Computed values

Crystal; Symmetry; System; Functional; Mean density of states in a window of roughly ±0.2 eV centred on EF [states/eV per atom]
Sc5SiS5; C2/m; (100) surface, 11.0 Å film; HSE; 0.268